crystal; space group; case; method; remark; result
cubic SrCu3Ge4O12; Im-3; -; HSEsol; -; net magnetization 0.15 μB per atom
Ni2AuSn4; R-3m; +2.4% biaxial strain in the (11-20) plane; r²SCAN; -; "length of lattice vector c 27.25 angstrom; crystal density 9.243 g/cm^3; average nearest-neighbor distance ⟨dNN⟩ 2.653 angstrom; minimum first-shell coordination distance d_min of Au 2.710 angstrom; first-shell Au bond distance (max.) 2.903 angstrom; ε⊥ (normal to the (11-20) plane) -2.135 %"
tetragonal Ca2IrNi3P4; P-4m2; pressure: 4 GPa; GGA-PBEsol; -; near-Fermi-level density of states (DOS, window half-width ≈ 0.2 eV) 0.534 states/eV per atom
4BS (Pb5SO8); -; +2% biaxial strain parallel to (001), zero out-of-plane strain; HSEsol+SOC; -; computed smallest direct gap 3.211 eV
Cr3Te2Se2; C2/m; spins ferromagnetic; GGA-PBEsol; -; "near-Fermi-level density of states (DOS, window half-width ≈ 0.4 eV) 0.486 states/eV per atom; spin polarisation near the Fermi level 29.47 %; highest spin moment of any atom 3.126 μB"
orthorhombic Cs3SbO4; Imm2; -; r²SCAN; -; formation energy from the elements -1.72 eV/atom
NbRu3O8; C2/m; at 10 GPa; PET-MAD-S 1.6 (machine-learned potential); -; volume per atom 10.4 A^3/atom
tetragonal CHN; I4mm; -; rVV10; -; computed band-gap energy 6.32 eV
tetragonal CrPd3; I4/mmm; pressure: 7.5 GPa; TM; -; volume per atom 13.8 A^3/atom
tetragonal CaCoNiGe2; P42/mmc; -; r²SCAN; -; "near-Fermi-level density of states (DOS, window half-width ≈ 0.2 eV) 0.426 states/eV per atom; spin polarisation near the Fermi level 24.64 %; highest spin moment of any atom 1.079 μB"
orthorhombic HfTiTe4; Imma; -; LDA; doubtful: it includes the strain energy of another functional's geometry; energy per atom referenced to the P2/c structure 39.30 meV atom⁻¹
CaFe2C2; I4/mmm; at 2 GPa; r²SCAN-L; -; volume per atom 11.6 A^3/atom